Calculated properties

Calculations on TiO₂ in its anatase form ((001) epilayer, biaxial strain +1%, SG I41/amd, parent anatase axes, a ≤ b) with r²SCAN+rVV10 (remark: not checked against measurements) yield a unit-cell edge length a of 3.813 angstrom, a lattice constant b of 3.813 angstrom, a c of 9.394 angstrom and a formula-unit volume of 34.14 Å³.
With PW6B95-D3(BJ)//ωB97X-D3(BJ), we obtain for the gas-phase protolysis Ga(C2H5)3 + N2H4 → Ga(NH2NH)(C2H5)2 + C2H6 a molar reaction enthalpy ΔrH at T = 298 K of -72.1 kJ/mol.
Calculations on the reaction AlBr* + 2 F* → Al vacancy + AlF2Br(g) at a top Al atom (originally bonded to 3 F and 3 O) on fluorinated α-Al₂O₃(0001) with 10.2×10¹⁴ F/cm² (restructured surface, 1.37 nm² supercell) with r²SCAN+rVV10 (remark: not checked against measurements; the starting site has a lower form; the surface has many rebuilt forms, and lower ones may exist) yield a desorption energy of the volatile etch product of 4.66 eV.
With binary-encounter-Bethe (BEB) theory on Hartree-Fock orbitals with an ωB97M-V threshold, we obtain for gaseous CrO2Br (name: bromodioxochromium) (remark: not checked against measurements; its ionization threshold is unsure; Hartree-Fock's electronic state may differ from DFT's) a rate coefficient for ionization by electron impact (Maxwell–Boltzmann distribution, k_BT_e = 2 eV) of 1.6e-16 m³/s, a rate coefficient for ionization by electron impact (Maxwell–Boltzmann distribution, k_BT_e = 3 eV) of 1.5e-15 m³/s, a rate coefficient for ionization by electron impact (Maxwell–Boltzmann distribution, k_BT_e = 5 eV) of 1e-14 m³/s and a rate coefficient for ionization by electron impact (Maxwell–Boltzmann distribution, k_BT_e = 10 eV) of 5.7e-14 m³/s.
With DFT-PBEsol, we obtain for a random distribution of aluminum vacancies in trigonal intermetallic Ni₂Al₃ [P3̄m1, #164] (20% of Al sites, equivalent to 12.0 per 100 total lattice sites) (remark: the lattice partly rebuilt itself on relaxing; a cell changed shape, which a film might not allow) a ρ of 5.22 g cm⁻³ and a volume change relative to the perfect crystal with the same number of lattice sites (uncertainty at least 0.5 percentage points) of -13.9 %.
With HSE06 on r²SCAN geometries, we obtain for the deformation-type intrinsic stacking fault (I2) on (0001) in hexagonal beryllium oxide (BeO) [P6₃mc, #186] (εzz = +3% (z ∥ plane normal), enthalpy at the corresponding fixed σzz, repeat distance 50 Å) (remark: not checked against measurements) a calculated narrowing of the energy gap Eg of 0.066 eV, a ΔE_VBM (E_VBM minus that of the perfect crystal) of 0.044 eV, a conduction-band-edge shift with respect to the defect-free crystal, ΔE_CBM of -0.022 eV and a calculated bandgap of the fault-free crystal of 9.169 eV.
Calculations on a single gas-phase pair of neutral Ni atoms (collision treated classically, repulsive wall only, lowest state found, as a function of relative translational energy) with scalar-relativistic ωB97M-V (remark: not checked against measurements) yield a transport cross section at 100 eV of 3.25 Å², a transport cross section at 300 eV of 2.04 Å², a transport cross section at 1000 eV of 1.08 Å² and a transport cross section at 3000 eV of 0.572 Å².
Calculations on wz-AlN with Hf and compensating vacancies on 18.8% and 6.25% of the cation lattice sites, respectively (zero stress, one Al₃₆Hf₉N₄₈ special quasirandom structure (SQS)) with DFT-PBEsol (remark: the same calculation in r2SCAN+rVV10 missed its lab check) yield a high-frequency relative permittivity ε∞ perpendicular to c of 5.21 and a high-frequency dielectric constant parallel to the c axis of 5.54.
Calculations on AlClI₃* → AlI₃* + Cl* on Al/Rh-terminated RhAl(110) with r²SCAN+rVV10//rev-vdW-DF2 (remark: this method puts whole depositions too far uphill) yield a reaction energy with each species adsorbed separately of -0.40 eV.
With r²SCAN+rVV10, we obtain for the reaction GeH3* + H* → GeH2* + H2(g) (elimination from an adsorbed fragment; the group's H leaves with the other site's H) at neighbouring atoms of two dimers in one row (Ge-GeH3 and Ge-H) on otherwise H-covered Si(001) with a (2×1) reconstruction (in-plane supercell area 2.36 nm²) (remark: not checked against measurements) a reaction energy to the separated products of 0.90 eV, an energy change of reaction up to the adsorbed products of 0.89 eV and a desorption energy of the gaseous product of 0.01 eV.
Calculations on the reaction Ru(C2H5)(CO)2* → Ru(CO)2* + C2H5* on Ru(10-15) with rev-vdW-DF2 (remark: this method puts whole depositions too far uphill) yield a reaction energy with each species adsorbed separately of -0.11 eV.
Calculations on NH2 adsorbed on Ir(111), with a quarter layer of O in fcc hollows (2×2) (coverage 0.98 per nm², intact) with rev-vdW-DF2 yield a shortest interfacial N-Ir bond, adsorbate N to substrate Ir of 2.06 angstrom.